Crystal & Space group & System & Functional & Workfunction [eV] \\
\hline
rock-salt SnP & Fm-3m, No. 225 & (111) surface plane, P-terminated, with Sn beneath & r2SCAN meta-GGA & 4.94 \\
IrMn2Ba3O9 & R-3m, No. 166 & (10-14) surface plane, terminated by half a layer of O, with Ba beneath & r2SCAN meta-GGA & 3.61 \\
Al2SrSi2 & P-3m1, No. 164 & (10-10) surface plane, Sr-terminated, with AlSi beneath & r2SCAN meta-GGA & 2.29 \\
B2 RuV & - & (111) surface plane, Ru-terminated, with V beneath & r2SCAN meta-GGA & 4.61 \\
HfRhCuSn & F-43m & (111) surface, ending in Cu over Hf & r2SCAN meta-GGA & 4.37 \\
Bi2EuS4 & Pnma, No. 62 & (101) surface plane, Bi-terminated, with S and 2 S beneath & r2SCAN meta-GGA & 3.78 \\
IrSr & Cmcm, No. 63 & (010) surface plane, Sr-terminated, with Ir beneath & r2SCAN meta-GGA & 2.44 \\
SnLa3 & Pm-3m, No. 221 & (100) surface plane, LaSn-terminated, with 2 La beneath & r2SCAN meta-GGA & 2.64 \\
Pt2SmSi2 & P4/nmm, No. 129 & (101) surface plane, terminated by half a layer of Sm, with PtSi beneath & r2SCAN meta-GGA & 3.27 \\
Ag2Mg3Y2 & C2/m, No. 12 & (31-1) surface plane, Ag-terminated, with Y beneath & r2SCAN meta-GGA & 3.61 \\
Ag2AuSiS4 & I-42m & (110) surface, ending in AuSiS2 over S & r2SCAN meta-GGA & 5.75 \\
Pd5La3Si & Imma, No. 74 & (010) surface plane, terminated by 2 Pd, with La beneath & r2SCAN meta-GGA & 3.82 \\
AuY3 & Pnma, No. 62 & (100) surface plane, Y-terminated, with Au beneath & r2SCAN meta-GGA & 3.20 \\
Al5O8 & P63mc, No. 186 & (0001) surface plane, Al-terminated, with 3 O beneath & r2SCAN meta-GGA & 8.56 \\
YGe & Pnma, No. 62 & (210) surface plane, Ge-terminated, with Y beneath & r2SCAN meta-GGA & 3.76 \\
IrCoP & F-43m, No. 216 & (110) surface plane, IrCoP-terminated, with IrCoP beneath & r2SCAN meta-GGA & 4.90 \\
CoFe14Ge & Cmmm, No. 65 & (001) surface plane, terminated by 4 Fe, with 4 Fe and 4 Fe beneath & r2SCAN meta-GGA & 4.87 \\
α-Ta5Si3 & I4/mcm & (101) surface, ending in Ta over Si & r2SCAN meta-GGA & 4.07 \\
PtBaGe3 & I4mm, No. 107 & (001) surface plane, terminated by half a layer of Ba, with Pt beneath & r2SCAN meta-GGA & 1.65 \\
C1b SnAuMn & - & (100) surface plane, terminated by half a layer of Au, with MnSn beneath & r2SCAN meta-GGA & 4.43 \\
IrNbSi & Pnma, No. 62 & (100) surface plane, Nb-terminated, with Ir beneath & r2SCAN meta-GGA & 3.28 \\
VTa2C2 & C2/m, No. 12 & (001) surface plane, V-terminated, with TaC beneath & r2SCAN meta-GGA & 3.28 \\
Cr3C2 & Cmcm & (130) surface, ending in Cr over C & r2SCAN meta-GGA & 4.65 \\
RuAuTe4 & P2/m, No. 10 & (10-1) surface plane, Te-terminated, with Ru beneath & r2SCAN+rVV10 & 4.98 \\
Magnéli phase V4O7 & - & (001) surface plane, O-terminated, with V beneath & r2SCAN meta-GGA & 5.53 \\
La6As5Te & C2/m & (010) surface, ending in La2AsTe over 2 As & r2SCAN+rVV10 & 3.01 \\
MnFe5 & Amm2 & (102) surface, ending in 2 Fe over Fe & r2SCAN meta-GGA & 4.00 \\
CrPdTeO6 & P42nm, No. 102 & (001) surface plane, terminated by half a layer of TeO2, with PdO2 beneath & r2SCAN meta-GGA & 6.09 \\
MnCr2Mo3B4 & Amm2, No. 38 & (113) surface plane, MoB-terminated, with B beneath & r2SCAN meta-GGA & 4.50 \\
Ga2PdMg3Y3 & P-62m, No. 189 & (10-10) surface plane, terminated by half a layer of Mg, with YMgPd beneath & r2SCAN meta-GGA & 3.40 \\
CeCr2Al20 & Fd-3m & (100) surface, ending in 2 Al over CeAl4 & r2SCAN meta-GGA & 3.95 \\
MnRhSi & Pnma & (001) surface, ending in Mn over Si & r2SCAN meta-GGA & 4.06 \\